Q: What does DFT (PBEsol) give for a two-dimensional crystal of Hf₂TeSeS₂?
A: The formation energy per atom is -1.31 eV per atom.

Q: What does DFT (PBEsol) give for a neutral Hf-on-Mg antisite (site 1 of 2) in Mg4HfN4 (P-43m) (36-atom cell)?
A: The mean radial displacement of the defect's first coordination shell (positive outward) is -0.033 Å and the maximum host-atom displacement is 0.112 Å.